{"compound": "Cu2ZnSnSe2S2", "space_group": "Pmn21", "method": "mTASK", "electron effective mass [m_e]": 0.15}
{"compound": "monoclinic Cd2Ge2P3As", "space_group": "C2", "method": "vdW-DF3-opt1", "remark": "doubtful: it includes the strain energy of another functional's geometry", "formation energy [eV/atom]": -0.08}